DFT-r2SCAN run on Ti2RhTe4 (C2/m) finished: bulk modulus = 66 GPa
DFT-r2SCAN run on FeY3C4 (Immm) finished: nearest neighbours (C–C) = 1.45 Å, nearest neighbours (Fe–C) = 2.21 Å, nearest neighbours (Y–C) = 2.56 Å
DFT-r2SCAN run on Pd8CuGe2 (Immm) finished: field gradient Vzz (Cu) = 1.10 ×10²¹ V/m², field gradient's asymmetry (Cu) = 0.33, quadrupole coupling size (Cu) = 5.87 MHz, highest NQR line (Cu) = 2.99 MHz, field gradient Vzz (Ge) = 1.62 ×10²¹ V/m², field gradient's asymmetry (Ge) = 0.33
DFT-r2SCAN run on GaAu5Mg4 (P4/mmm) finished: electrons per atom (filled shells, Au 5d) = 9.8, band centre from the Fermi level (filled shells, Au 5d) = -5.08 eV, electrons per atom (filled shells, Ga 4s) = 1.5, band centre from the Fermi level (filled shells, Ga 4s) = -5.98 eV, electrons per atom (filled shells, Ga 4p) = 2.4, band centre from the Fermi level (filled shells, Ga 4p) = -4.28 eV
DFT-r2SCAN run on InAg2F6 (P4_2/mnm) finished: resistivity times mean free path along worst axis = 671 ×10⁻¹⁶ Ω m², spin polarisation of current = -100 %
DFT-r2SCAN run on PdRa2O4 (I4/mmm) finished: energy of formation = -1.85 eV per atom
DFT-r2SCAN run on Cr3Co3B4 (Amm2) finished: elastic constant (C44) = 177 GPa, elastic constant (C55) = 210 GPa, elastic constant (C66) = 228 GPa
DFT-r2SCAN run on AgPd2Ta (P4/mmm) finished: states at the Fermi level = 0.53 per eV per atom
r²SCAN+U run on Fe6O5F7 (C2) finished: electrons per atom (filled shells, Fe 3d) = 5.7, band centre from the valence band top (filled shells, Fe 3d) = -6.28 eV, electrons per atom (filled shells, O 2p) = 5.2, band centre from the valence band top (filled shells, O 2p) = -3.59 eV, electrons per atom (filled shells, F 2p) = 5.7, band centre from the valence band top (filled shells, F 2p) = -5.71 eV
r²SCAN+rVV10 run on NH4La(C2O4)(SO4)·H2O (P2_1/c) finished: elastic constant (C44) = 27.2 GPa, elastic constant (C55) = 21.8 GPa, elastic constant (C66) = 19.7 GPa, elastic constant (C15) = -12.2 GPa, elastic constant (C25) = 4.7 GPa, elastic constant (C35) = -2.7 GPa
r²SCAN shifted to the HSE06 gap run on CaP2S6 (C2/c) finished: refractive index at long wavelengths = 2.32, electronic permittivity = 5.38, refractive index at 589 nm = 2.45, birefringence at long wavelengths = 0.094, birefringence at 589 nm = 0.129, Abbe number = 13
DFT-r2SCAN run on Zn8CaSr3 (R3m) finished: unscreened plasma energy of free electrons = 4.98 eV, least unscreened plasma energy over polarisations = 4.88 eV, lowest plasmon = 10.77 eV, plasmonic quality −ε1/ε2 at 633 nm = 2.0, sunlight absorbed by an opaque piece = 25 %, daylight through a 10 nm film = 40 %
DFT-r2SCAN run on Hf5Fe6Al (Immm) finished: field gradient Vzz (Al) = -0.18 ×10²¹ V/m², field gradient's asymmetry (Al) = 0.79, quadrupole coupling size (Al) = 0.637 MHz, highest NQR line (Al) = 0.174 MHz
DFT-r2SCAN run on Ga2CuAsS2 (I-4m2) finished: distance to the next valence band = 0.00 eV
DFT-r2SCAN run on Pt3Pd2Fe (Cmmm) finished: states at Fermi level with spin-orbit coupling = 0.69 per eV per atom
DFT-r2SCAN run on Zn2PtMg3Y3 (P-62m) finished: interband ε2 (3 eV) = 7.7, interband ε2 (5 eV) = 8.0
r²SCAN+SOC run on YTlOSe (P4/nmm) finished: valence spin splitting = 0.00 meV, valence spin splitting coefficient α = 0.00 eV Å, conduction spin splitting = 0.00 meV, conduction spin splitting coefficient α = 0.00 eV Å
r²SCAN+rVV10 run on Na3BiCl6 (C2) finished: volume = 26.5 Å³ per atom
DFT-r2SCAN run on In2ZnCu2S5 (Cm) finished: mean Bader charge (Cu) = 0.53 e, mean Bader charge (Zn) = 0.95 e, mean Bader charge (In) = 1.31 e, mean Bader charge (S) = -0.92 e
DFT-r2SCAN run on ScTiCu4 (P4/mmm) finished: log moment slope with log volume = 1.08, hydrostatic bulk modulus = 131 GPa
r²SCAN+rVV10 run on Pa3BiS8 (R-3m) finished: net spin moment (with spin-orbit coupling) = 0.24 μB per formula unit
r²SCAN+rVV10 shifted to the HSE06 gap run on CsSrAlSe3 (Cmcm) finished: refractive index at long wavelengths = 2.07, electronic permittivity = 4.29, refractive index at 589 nm = 2.16, birefringence at long wavelengths = 0.041, birefringence at 589 nm = 0.048, onset of direct absorption at 1 per μm = 3.25 eV
r²SCAN+rVV10 run on rock-salt yttrium antimonide (Fm-3m) finished: interband ε2 (0.5 eV) = 2.3, interband ε2 (0.75 eV) = 0.47, interband ε2 (1 eV) = 7.7, interband ε2 (1.25 eV) = 16, interband ε2 (1.5 eV) = 13, interband ε2 (2 eV) = 12
DFT-r2SCAN run on GaNbGe (Cmcm) finished: plasma frequency = 3.05 eV, rms Fermi velocity = 4.92 ×10⁵ m/s, resistivity times mean free path = 27.1 ×10⁻¹⁶ Ω m², lowest plasma frequency = 2.58 eV, highest plasma frequency = 3.75 eV, resistivity times mean free path along best axis = 18.7 ×10⁻¹⁶ Ω m²
DFT-r2SCAN run on Ta3Nb (Fm-3m) finished: elastic constant (C11) = 267 GPa, elastic constant (C12) = 160 GPa, elastic constant (C44) = 60.9 GPa
DFT-r2SCAN run on Al2GaTi3 (Cmmm) (remark: metallic, and in good metals electrons carry most of the heat) finished: bulk over shear modulus = 1.56, longitudinal sound speed = 7.00 km/s, transverse sound speed = 4.12 km/s, mean sound speed = 4.57 km/s, Debye temperature = 541 K, minimum lattice thermal conductivity = 1.3 W/(m K)
DFT-r2SCAN run on FeRuPtAl (F-43m) finished: states at the Fermi level per eV per atom of its element (Fe 3d) = 0.72, states at the Fermi level per eV per atom of its element (Ru 4d) = 0.19, states at the Fermi level per eV per atom of its element (Pt 5d) = 0.24, states at the Fermi level per eV per atom of its element (Al 3p) = 0.13
r²SCAN+U+rVV10 run on TlNiBr3 (Pnma) finished: energy above hull = 3 meV/atom, density = 6.34 g/cm³, formation energy with spin-orbit coupling = -0.741 eV/atom
DFT-r2SCAN run on Al2InAg9 (P4/mmm) finished: electrons per atom (filled shells, Ag 4d) = 9.8, band centre from the Fermi level (filled shells, Ag 4d) = -5.24 eV, electrons per atom (filled shells, In 5s) = 1.4, band centre from the Fermi level (filled shells, In 5s) = -6.07 eV, electrons per atom (filled shells, In 5p) = 2.6, band centre from the Fermi level (filled shells, In 5p) = -3.40 eV
DFT-HSE06 run on CaRbBr2Cl (P4/mbm) finished: calculated band gap = 5.93 eV
DFT-HSE06 run on Au3Sb2F18 (P2_1/c) finished: sizes of the largest moments within atomic spheres (Au) = 0.62 μB
r²SCAN+rVV10 run on Y6Sb5Te (C2/m) finished: permittivity at 633 nm (ε1) = 11, permittivity at 633 nm (ε2) = 11